DFT results

formula & symmetry & system & functional & remark & result \\
\hline
orthorhombic AgPS & Pnma, No. 62 & at 1 GPa & r²SCAN & - & atomic volume 20.4 Å³ per atom \\
C10H10F6IN2P & C2/m & - & HSE06+D3 & - & computed minimum direct band gap 4.736 eV \\
tetragonal Na$_{3}$PO$_{4}$ & I$\bar{4}$2m, No. 121 & - & r²SCAN & - & computed minimum direct band gap 4.775 eV \\
cubic Li$_{3}$Ga & Fm$\bar{3}$m, No. 225 & - & r²SCAN & - & N(E) within ~0.2 eV of E$_{F}$ 0.373 states/eV per atom; Fermi-surface average of v$_{F}$ 8.596 10⁵ m/s \\
Ti2FeIr2CuGa2 & P-4m2 & - & PBEsol+SOC & - & N(E) within ~0.2 eV of E$_{F}$ 0.499 states/eV per atom; largest single-site spin moment (m$_{max}$) 1.196 Bohr magnetons; magnitude of the largest atomic orbital magnetic moment 0.015 Bohr magnetons \\
monoclinic SnSi$_{4}$Ge$_{4}$C & Cm, No. 8 & ε$_{biax}$ = +1.5% in the (100) plane & r²SCAN & - & maximum first-shell Ge–neighbour separation r$_{max}$ 2.636 Å; relative change in the (100) interplanar spacing -0.595 % \\
monoclinic NaHoO$_{2}$ & C2/m, No. 12 & P2/m chemical order, 50% hetero-pairs & HSE06 & doubtful: it includes the strain energy of another functional's geometry & relative energy E$_{rel}$ (reference: R$\bar{3}$m ordering) -0.291 meV/atom \\
monoclinic C$_{2}$N$_{4}$O$_{4}$Te$_{3}$ & C2/c, No. 15 & under uniaxial strain of +2.4% in the [010] direction & HSE06+D3 & - & a 14.28 Å; lattice constant b 9.361 Å; unit-cell parameter c 9.182 Å; mass density 3.492 g/cc; ⟨d$_{NN}$⟩ 1.504 Å; shortest center-to-vertex distance in the O coordination polyhedron 1.224 Å \\